Calculated properties

With HSEsol, we obtain for a (100)-oriented RbGdTe4 surface (space group P4/nbm) (slab thickness = 6.8 Å) an ionization potential of 5.31 eV.
With r²SCAN, we obtain for a (11-20)-oriented BeZnS2 surface (space group Cm) (slab thickness = 7.2 Å) an ionization potential of 6.56 eV.